formula & symmetry & system & theory & lattice parameter along the a axis [Å] & cell parameter along the b axis [Å] & lattice constant c [Å] & crystal density [g/cm^3] & average nearest-neighbor distance [Å] \\
\hline
ordered Mg$_{0.25}$Zn$_{0.75}$O & Pm, no. 6 & pressure: 2 GPa & PBE & 5.239 & 3.281 & 5.656 & 4.857 & 1.984 \\
NaAgGa$_2$S$_4$ & C2/m, no. 12 & pressure: 1 GPa & PBEsol & 14.25 & 3.538 & 6.101 & 4.705 & 2.518 \\